Calculated properties

CsRb₂Pa₃S₈ [Cm, monoclinic] by r²SCAN+rVV10 -> electron occupation of the 5p subshell per cesium atom 6.0, centre of gravity of the occupied Cs 5p states with respect to the Fermi energy -9.49 eV, electron occupation of the 4p subshell per rubidium atom 6.0, centre of gravity of the occupied Rb 4p states with respect to the Fermi energy -12.01 eV, electron occupation of the 6d subshell per protactinium atom 2.5, electron occupation of the 5f subshell per protactinium atom 1.7
Y₅Rh₂Ge [I4/mcm, tetragonal] by DFT-r2SCAN -> electron occupation of the 4d subshell per yttrium atom 2.0, centre of gravity of the occupied Y 4d states with respect to the Fermi energy -1.96 eV, electron occupation of the 4d subshell per rhodium atom 8.4, centre of gravity of the occupied Rh 4d states with respect to the Fermi energy -2.60 eV, electron occupation of the 4s subshell per germanium atom 1.4, centre of gravity of the occupied Ge 4s states with respect to the Fermi energy -8.38 eV
K₂CdHfTe₄ [P2/m, monoclinic] by r²SCAN+rVV10 -> electron occupation of the 3p subshell per potassium atom 6.0, centroid of the occupied K 3p PDOS (E_VBM = 0) -14.48 eV, electron occupation of the 4d subshell per cadmium atom 10, centroid of the occupied Cd 4d PDOS (E_VBM = 0) -8.63 eV, electron occupation of the 5d subshell per hafnium atom 2.6, electron occupation of the 5s subshell per tellurium atom 1.8
Cs₃CePu₂S₆ [C2/m, monoclinic] by r²SCAN+rVV10 -> electron occupation of the 5f subshell per plutonium atom 5.3, centroid of the occupied Pu 5f PDOS (E_VBM = 0) -1.06 eV, electron occupation of the 3p subshell per sulfur atom 4.8, centroid of the occupied S 3p PDOS (E_VBM = 0) -3.08 eV
Cs2UO2Se2 [C2/m] by r²SCAN+rVV10 -> electron occupation of the 2p subshell per oxygen atom 4.3, centroid of the occupied O 2p PDOS (E_VBM = 0) -3.73 eV, electron occupation of the 4p subshell per selenium atom 4.7, centroid of the occupied Se 4p PDOS (E_VBM = 0) -0.82 eV
Cs4RbU3O12 [Im-3m] by DFT-r2SCAN -> electron occupation of the 5p subshell per cesium atom 5.9, centre of gravity of the occupied Cs 5p states with respect to the Fermi energy -6.56 eV, electron occupation of the 4p subshell per rubidium atom 5.9, centre of gravity of the occupied Rb 4p states with respect to the Fermi energy -8.99 eV, electron occupation of the 6d subshell per uranium atom 1.8, centre of gravity of the occupied U 6d states with respect to the Fermi energy -3.12 eV
BaICl [Pnma, orthorhombic] by r²SCAN+rVV10 -> electron occupation of the 5p subshell per barium atom 6.0, centroid of the occupied Ba 5p PDOS (E_VBM = 0) -11.68 eV, electron occupation of the 5p subshell per iodine atom 5.7, centroid of the occupied I 5p PDOS (E_VBM = 0) -1.01 eV, electron occupation of the 3p subshell per chlorine atom 5.8, centroid of the occupied Cl 3p PDOS (E_VBM = 0) -2.19 eV
SrMg₂GeSi [I4mm, tetragonal] by DFT-r2SCAN -> electron occupation of the 4s subshell per germanium atom 1.6, centre of gravity of the occupied Ge 4s states with respect to the Fermi energy -8.89 eV, electron occupation of the 4p subshell per germanium atom 4.1, centre of gravity of the occupied Ge 4p states with respect to the Fermi energy -2.66 eV, electron occupation of the 3p subshell per silicon atom 4.0, centre of gravity of the occupied Si 3p states with respect to the Fermi energy -2.66 eV